| Formula | Space group | Case | Method | Remark | Result |
|---|---|---|---|---|---|
| GaAlN2 | P3m1 | - | SevenNet-l3i5+D3(BJ) (machine-learned potential) | - | volume 10.9 Å³ per atom |
| Sn₂GeSi₃N₈ | Pm | V_N[0] defect (site 1 of 8), 28 atoms per supercell | PBEsol | - | mean radial displacement of the defect's first coordination shell (positive outward) -0.106 Å; maximum host-atom displacement 0.479 Å |
| Zn₃SSe₂ | P3m1 | (112̄0)-oriented surface, slab thickness = 4.0 Å | PBE | - | calculated band-gap energy 2.54 eV |
| wurtzite MgO | - | Oᵢ[0] defect, Mg-rich limit, 36-atom supercell | PBEsol+D3 | doubtful: it includes the strain energy of another functional's geometry | ΔE_f 6.73 eV |